Calculations on Mg at the Σ9 (114)[1-10] symmetric tilt grain boundary in fcc Rh (substituting for Rh on the boundary plane, one solute atom per 1.23 nm²) with r2SCAN meta-GGA (remark: this method missed its lab check) yield a segregation energy ΔE_seg from a bulk Rh substitutional site (negative if bound) of -0.22 eV.
With HSE06 hybrid DFT, we obtain for Bi at the Ga position in beta-Ga₂O₃ (No. 12) (charge +1, spin 1/2, on the Ga site with 6 O at a mean 2.00 Å, about Cs symmetry, nucleus: Bi with 6 O at 2.14 to 2.25 Å, part of the defect and with the most spin) (remark: the isotropic part lacks core polarization) a ²⁰⁹Bi isotropic hyperfine parameter a of 29941 MHz and a b for ²⁰⁹Bi (A∥ = a + 2b) of -9.57 MHz.
Calculations on a defect pair of a vacant Hf site and a H interstitial defect in monoclinic HfO₂ (No. 14) (μ_tot(q = +1) = 0 μB, μ_tot(q = 0) = 1 μB, q = 0 in a metastable atomic configuration) with HISS (remark: a lower electronic state was found; the carrier changes its orbital on the way; one vibration describes it poorly; from an extrapolated curve; such barriers missed their lab check, and real ones can be far lower) yield a classical barrier for electron capture at charge state +1 (configuration-coordinate diagram) of 0.02 eV.
With r2SCAN+rVV10, we obtain for an O atom (bonded to C, and to Al of the surface; O-C 1.17 Å, O-surface Al 2.05 Å; one of 2 alike) of intact adsorbed dicobalt hexacarbonyl tert-butylacetylene on bare α-Al₂O₃ (0001) substrate (coverage 0.73 × 10¹⁴ cm⁻²) (remark: a bond of the surface opens) a z − z(top heavy atom of the adsorbate-free surface) of 2.2 Å.
With r2SCAN+rVV10, we obtain for the band of the rock of CH3 bonded to N (the 3rd highest in wavenumber of 3 such; 2 modes per cell) at the reacting site before the step O-H* + (O)2Hf(C5H5)(NMe2)* → (O)3Hf(C5H5)* + HNMe2 (earlier: HfCp(NMe2)3 binds at O-H and loses NMe2 as HNMe2, then the grafted group loses NMe2 as HNMe2 to another O-H) on amorphous SiO2 with 4.1 OH per nm² (1.5 nm² cell) (remark: not checked against measurements; one small patch, and a learned potential made the glass) an infrared intensity I⊥ (per cell, field perpendicular to the surface plane) of 0.5 km/mol.
Calculations on one impact of a neutral 50 eV Ar atom on silicon (111) terminated atop every surface silicon atom by hydrogen, with 7.8 hydrogen per nm² exchanged for fluorine (impinging normally, impact parameters 1.72 Å (F, 1.6 Å above the top) and 1.72 Å (Si, at the top), slab 0 K) with r2SCAN+rVV10 on r2SCAN geometries (remark: not checked against measurements; the slab is thin for this impact; one trajectory, not a mean) yield a lasting energy change of the relaxed slab holding the Ar and whatever left it, at rest, relative to the untouched slab and the free projectile of 17.04 eV.
With r2SCAN with semicore states, we obtain for an O atom (bonded to 1 Ga and 3 Zn at 1.85 to 2.15 Å) in Ga-Zn-O in the amorphous phase (Ga:Zn at. ratio 1:2) (quenched structure 3, no defects) (remark: such values missed their lab check; a learned potential made the glass) a C_Q (e²qQ/h) of ¹⁷O of -2.54 MHz.
With HISS, we obtain for interstitial O next to interstitial O in β-Si3N4 (P63/m) (net spin 0 μB at charge 0 and 1 μB at charge -1, in a metastable form at charge -1) (remark: a lower electronic state was found; such barriers missed their lab check, and real ones can be far lower) a classical h⁺ capture barrier (CCD curve crossing, q_initial = -1) of 0.30 eV and a non-radiative hole-capture barrier by Marcus theory, starting from charge state -1 of 0.19 eV.
With r2SCAN+rVV10, we obtain for the etch step (*Ge)2(*GeH)GeCl + HCl(g) → (*Ge)(*GeH)GeCl2 + *GeH (HCl breaking the Ge-Ge back bond) on Ge(100)-(2×1):H with one H per dimer atom (1.28 nm² surface cell) (remark: not checked against measurements) an adsorption energy of the pre-reaction complex (negative if exothermic) of -0.31 eV and a ΔE_rxn from isolated reactants to product of 0.13 eV.
With rev-vdW-DF2//r2SCAN+rVV10, we obtain for the removal of one surface atom as LaF3(g) on clean hexagonal La₂O₃(0001) surface after substitution of 1.7 O nm⁻² by 2 F each (1.20 nm² surface cell) (remark: not checked against measurements; an upper bound) a lowest removal energy found among the sites, with any ligands supplied by the surface of 5.84 eV.
With B3LYP-D4/C-PCM, we obtain for the second intermediate in the aqueous cleavage of the Si-N bond of Si(CH2SiH3)(OH)2-NHSiH3 (a cluster model of SiCN) by F⁻ with NH4⁺ (3 further explicit waters, etchant at 1 mol/L, its parts already together, associative path; at this point: adduct) an internuclear distance of the scissile Si–N bond to the leaving group of 2.087 Å, an internuclear separation R(Si–F) of the new bond of 1.737 Å and a new bond–leaving group bond angle of 176 °.
Calculations on a Si dangling bond with three Si back-bonds in the near-interface region of Si(001) covered by HfO₂ (0.7 Å into the Si from interface 2, the lower (001) face of Si against HfO2, total charge -1, reaction: Si-H + H in a bond of the channel → bare Si + H2) with HSE06 + transition-state theory with a kT/h prefactor (remark: one path at one site in one model; only one step of a longer route, starting from an intermediate; this method missed its lab check) yield a common logarithm of the forward rate coefficient in s⁻¹, with zero-point correction, at 125 °C of 1.3 and a common logarithm of the forward rate coefficient in s⁻¹, with zero-point correction, at 400 °C of 6.3.
Calculations on Mo at the Zn position in B4 ZnO (total spin moment of 1 μB in the +3 charge state and 2 μB in the +2 charge state) with DD-r2SCAN + one-dimensional multiphonon theory with HSE06 coupling (remark: other routes probably dominate; the repulsion is overstated; such values missed their lab check badly, and real capture can be far faster) yield a hole capture cross-section σp at 300 K via direct multiphonon emission, defect charge q = +2 before capture of 2.8e-23 cm².
Calculations on Mn(CO)₅⁻ formation through loss of neutral SiH₃ in DEA to gaseous Mn(SiH₃)(CO)₅ with B2GP-PLYP-D3(BJ)//ωB97X-D3(BJ) (remark: not checked against measurements; the double hybrid and the other functionals disagree) yield a thermochemical threshold at 0 K of -1.02 eV.
With PBEsol on HSE06 geometries, we obtain for a defect pair of N at the O position and Ti at the Hf position in ordered Hf₀.₅Zr₀.₅O₂ (No. 7) (polar orthorhombic phase, Hf and Zr in alternate (001) planes, charge 0, spin 1/2, on the O site with 2 Hf and 1 Zr at a mean 2.11 Å, about C1 symmetry, nucleus: O with 1 Hf at 2.05 Å, 1 Ti at 2.07 Å and 1 Zr at 2.16 Å, 2.62 Å from the atom with the most spin) (remark: this charge is never the stable one; the sign means little, as η is near 1) a ¹⁷O NQCC of 1.16 MHz.
With ωB97M-V/SMD//B3LYP-D4, we obtain for the aqueous cleavage of the Si-H bond of SiH(SiH3)F-H (a cluster model of silicon) by HF (3 further explicit waters, etchant at 1 mol/L, associative path) (remark: this method missed its lab check) a contribution of the gas-phase electronic energy to Δ‡G at T = 25 °C of 36.7 kJ mol⁻¹, an implicit solvation term in ΔG‡ (25 °C) of -16.3 kJ mol⁻¹, a zero-point energy contribution to the Gibbs free energy of activation at 25 °C of -6.0 kJ mol⁻¹, a ΔH‡_thermal (25 °C, excl. ZPE) of 2.5 kJ mol⁻¹ and an entropic component of the activation free energy (−TΔS, 25 °C) of 41.4 kJ mol⁻¹.
Calculations on an O atom (bonded to 1 In and 2 Ga; 3.07 Å from the defect) at interstitial H (charge +1; as a hydroxyl; nearest metals Ga at 2.4 Å, Ga at 2.5 Å, Ga at 2.6 Å, Ga at 3.0 Å and Ga at 3.4 Å) in In-Ga-O in the amorphous phase (In:Ga at. ratio 1:5) with r2SCAN meta-GGA (remark: such values missed their lab check; a learned potential made the glass) yield a C_Q (e²qQ/h) of ¹⁷O of 6.07 MHz and a quadrupole asymmetry parameter η of 0.73.
With HISS, we obtain for a Ga dangling bond (backed by three N) with added SH near the interface of Si3N4 on the polar faces of GaN (0.6 Å into the GaN from interface 1, the Ga face, (0001), of GaN against Si3N4) (remark: one site in one model; shallow levels aren't counted; a lower structure may be missing; the passivant also bonds to other atoms; a nearby site is lower; a lower state of another sort isn't counted; its depth differs with its charge) a lowest-energy charge state with the Fermi level at the GaN valence band edge of 2 e and a most stable defect charge when the Fermi energy is at the bottom of the GaN conduction band of 0.00 e.
With DFT (PBEsol), we obtain for ScN (Fm-3m) (in shear on (001) along [110], other stresses relaxed) (remark: past the first instability in r2SCAN) a shear force per unit deformed area at 21% shear strain of 27.7 GPa, a shear force per unit deformed area at 24.5% shear strain of 28.9 GPa, a shear force per unit deformed area at 28% shear strain of 28.7 GPa and a shear force per unit deformed area at 31.5% shear strain of 27.2 GPa.
Calculations on the reaction OH(surface) + 1/2 Br2(g) → Br(surface) + 1/2 O2(g) + 1/2 H2(g) on hydroxylated monoclinic ZrO₂(001), with 7.5 bridging OH per nm², after replacing 7.5 OH per nm² by Br (1.07 nm² surface cell) with HSE06//r2SCAN+rVV10 (remark: not checked against measurements) yield an average reaction energy from zero to this coverage of 2.29 eV.
With transition-state theory on PBEsol with r2SCAN+rVV10's prefactor, we obtain for Ag/W(100) (single adatom) (remark: the same calculation in r2SCAN+rVV10 missed its lab check on barriers) a hopping rate per path in the easiest direction at 25 °C of 5400 s⁻¹, a hopping rate per path in the easiest direction at 100 °C of 280000 s⁻¹, a hopping rate per path in the easiest direction at 250 °C of 2.5e+07 s⁻¹ and a hopping rate per path in the easiest direction at 400 °C of 3e+08 s⁻¹.